We ran a mean-field microkinetic model on optB88-vdW//rev-vdW-DF2 (worse than guessing on published processes) on thermal ALD of TiN on N/Ti-terminated TiN(100) from Ti(CH3)Cl3, then H2, then NH3 (doses: 10 Pa for 2 s then 100 Pa for 10 s then 100 Pa for 10 s, with 5 s purges) (remark: this model missed its lab check; the model lacks some of a nitride's states, so a lack of growth may be false; growth from the precursor alone may be false; the model has no sink for the precursor's carbon, so any that stays limits growth; self-limited growth) and found that its net N GPC at 400 °C is 1.6 atoms/nm² and its net Ti GPC at 400 °C is 1.6 atoms/nm².